ordered AlTe₀.₂₅Se₀.₅S₀.₂₅ (No. 156), sheared by +0.75% between the [11̄00] and [0001] axes / PBE+D4 / E_strain 0.041 meV atom⁻¹ / shear stress τ 0.078 GPa
ordered W₀.₅Mo₀.₅Te₂, ultrathin sheet, uniaxial strain εxx = +1%, x ∥ shortest lattice vector / MACE-MPA-0 (machine-learned potential) / E_strain 0.640 meV atom⁻¹ / uniaxial membrane stress (negative in compression) 0.551 N/m
ordered HgS₀.₇₅Te₀.₂₅ (No. 121), (001) biaxial strain, ε∥ = +2.4%, ε⊥ = 0 / Stillinger-Weber (force field) / E_strain 12.29 meV atom⁻¹ / average of the two in-plane principal stresses (tension taken as positive) 2.906 GPa
Al₂Cu₂SbPCl₂ (No. 5), (100) biaxial strain, ε∥ = +1.6%, ε⊥ = 0 / PBE / E_strain 3.633 meV atom⁻¹ / average of the two in-plane principal stresses (tension taken as positive) 1.473 GPa
Sn₅Ge₇ (No. 143), sheared by +2.4% between the [0001] and [112̄0] axes / PET-OMat-S (machine-learned potential) / E_strain 1.277 meV atom⁻¹ / shear stress τ 0.605 GPa
InAl3N4 (Cm), +1% uniaxial strain along [001], other dimensions held / PBE+D3(BJ) / E_strain 1.111 meV atom⁻¹ / uniaxial stress (+ tensile, − compressive) 3.030 GPa
ordered LiZn₀.₅Cd₀.₅P (No. 115), uniaxial [100] strain of +2% / CHGNet 0.3.0 (machine-learned potential) / E_strain 0.827 meV atom⁻¹ / uniaxial stress (+ tensile, − compressive) 0.789 GPa
PdNiCo₁₀Fe₂Mn₂ (No. 139), (001) biaxial strain, ε∥ = +2%, ε⊥ = 0 / PBEsol (remark: doubtful) / E_strain 11.30 meV atom⁻¹